Calculated properties

With DFT-r2SCAN, we obtain for CaZr2Co2 (I4/mmm) a density of states N(E) averaged over approximately EF ± 0.2 eV of 0.790 states/eV per atom.
Calculations on Ag4Si (Cmmm) with r2SCAN+SOC yield a V/N of 18 Å³/atom.
Calculations on ordered Cs0.5Rb0.5S (Pmc2_1, orthorhombic) with PET-OMAD-S+D3(BJ) (machine-learned potential) yield a V/N of 29 Å³/atom.
Calculations on Ca2HgO2Cl2 (C2/m, monoclinic) with r2SCAN-L yield an electron effective mass of 0.66 m_0.
Calculations on SrCdBiF (P4/nmm) (-2% uniaxial strain along [110]) with PET-OMat-S (machine-learned potential) yield a V/N of 26 Å³/atom.
Calculations on K2AsF5 (I4mm) with SCAN+rVV10 yield a formation energy per atom of -2.7 eV atom⁻¹.
With r2SCAN+rVV10, we obtain for CuSnGe2O6 (R3, rhombohedral) a density ρ of 6.245 g cm⁻³, a mean nearest-neighbour (NN) spacing of 1.920 Å, an a of 5.036 Å, a cell length c of 15.38 Å and a mean distance between the copper site and the 3 closest atoms of 1.972 Å.
Calculations on V5Cu (Cmmm) with DFT-r2SCAN yield a lowest zone-center optical phonon frequency (negative if imaginary) of 141.8 cm⁻¹.
Calculations on Ca2ThTe3S (Amm2, orthorhombic) with DFT-PBEsol yield a GH of 19.51 GPa, a Young's modulus (Voigt–Reuss–Hill average) of 48.28 GPa, a Γ-point frequency of the computational cell's topmost phonon branch of 227.0 cm⁻¹, a mixing energy relative to Ca2ThTe4 and Ca2ThS4 in the Cmmm structure of -0.832 meV/atom, an isotropic Poisson ratio (VRH) of 0.237 and a speed of sound (longitudinal, polycrystalline) of 3.306 km/s.
With HSE06+D3(BJ), we obtain for Zr3PtSe8 (P-3m1, trigonal) (remark: doubtful: the gap is so narrow that the bands may be crossed or inverted) a computed band gap of 0.1 eV.
Calculations on NbP2 (C2/m) (+3.6% uniaxial strain along [010]) with DFT-HSE06 yield a strain-induced change in total energy of 16.85 meV/atom and a tension-positive uniaxial stress of 8.290 GPa.
With DFT-r2SCAN, we obtain for zinc-blende MgO an E − E_rocksalt of 150.8 meV/atom.
With PET-OMat-S (machine-learned potential), we obtain for MgHg2SeTe2 (P3m1, trigonal) a GH of 10.36 GPa, a Young's modulus (Voigt–Reuss–Hill average) of 28.34 GPa, an elastic stiffness coefficient c11 of 54.94 GPa, an elastic stiffness coefficient c12 of 27.30 GPa, an elastic stiffness coefficient c13 of 24.27 GPa and an elastic stiffness coefficient c33 of 58.95 GPa.
With DFT-PBEsol, we obtain for KLiCdO2 (P3m1, trigonal) a V/N of 14 Å³/atom.
With DFT-HSE06, we obtain for Au6Pd (P4/mmm, tetragonal) (remark: without LO-TO splitting) a maximum zone-center phonon frequency (no LO-TO splitting) of 163 cm⁻¹.
With OFR2, we obtain for SbGaSSe2 (R3m, rhombohedral) a computed minimum direct band gap of 0.834 eV.
Calculations on V3Ru2Ir (C2/m, monoclinic) with PET-OMat-S (machine-learned potential) yield a V/N of 14 Å³/atom.
Calculations on In2Ga4PAs5 (Pmm2, orthorhombic) (-2.4% uniaxial deformation along [001]) with GW (G₀W₀@r2SCAN) yield a computed minimum direct band gap of 1.121 eV.
With GLLB-SC, we obtain for ZnTiN2 (I-42d, tetragonal) (+4.5% (001) biaxial strain) a computed band gap of 3.4 eV.
Calculations on Cd3Mg2S4Se (R3m, rhombohedral) with DFT-r2SCAN yield a lowest zone-center optical phonon frequency (negative if imaginary) of 27.43 cm⁻¹.
With HISS+SOC, we obtain for La3SbBiAs (C2/c, monoclinic) (at 1 GPa) a V/N of 33 Å³/atom.
With DFT-r2SCAN, we obtain for Pd2AuIn (P4/mmm) (remark: without LO-TO splitting) a maximum zone-center phonon frequency (no LO-TO splitting) of 179 cm⁻¹.
Calculations on Ca4Fe (Pm-3m) with r2SCAN+SOC yield a computed band gap of 0.0 eV.
Calculations on Ta2TiMoP4 (P3m1, trigonal) with DFT-PBEsol (remark: doubtful) yield an electron-phonon resistivity at 300 K of 59 micro-ohm cm.
With DFT-PBEsol, we obtain for BaSrHgSb2 (Cmc2_1, orthorhombic) a formation energy per atom of -0.9 eV atom⁻¹.
Calculations on YBaCuFeO5 (P4mm) (+2% uniaxial strain along [001], other dimensions held) with DFT-r2SCAN (remark: not the ground state) yield a density of states N(E) averaged over approximately EF ± 0.2 eV of 0.109 states/eV per atom, a spin polarization near EF of 33.89 %, a largest on-site spin moment of 3.798 Bohr magnetons, a strain-induced change in total energy of 1.564 meV/atom and a tension-positive uniaxial stress of 1.872 GPa.
With DFT-PBEsol, we obtain for NaScGeBr3Cl3 (P1) a lowest zone-center optical phonon frequency (negative if imaginary) of 33.49 cm⁻¹, an orientationally averaged electronic relative permittivity εr,∞ of 4.108 and a static refractive index n(0) averaged over directions of 2.027.
Calculations on AgCuAl2O4 (P-6m2, hexagonal) (-3.6% biaxial strain parallel to (0001), zero out-of-plane strain) with LDA+U (remark: without LO-TO splitting) yield a maximum zone-center phonon frequency (no LO-TO splitting) of 893 cm⁻¹.
Calculations on WMoRu2 (I4/mmm) with PET-OMAD-S (machine-learned potential) yield a lowest zone-center optical phonon frequency (negative if imaginary) of 128.2 cm⁻¹.
Calculations on CN (Pnnm, orthorhombic) (-1% uniaxial deformation along [010]) with optB88-vdW yield a strain-induced change in total energy of 0.961 meV/atom and a tension-positive uniaxial stress of -4.625 GPa.
With SevenNet-0 (machine-learned potential), we obtain for Ba2Cd2O2SeTe (P3m1, trigonal) a V/N of 28 Å³/atom.
Calculations on AgVO3 (Cm) with PBEsol+DMFT yield a long-time d-shell moment in the paramagnet (maximum over sites) of 0.000 Bohr magnetons and a max. instantaneous d moment of 1.497 Bohr magnetons.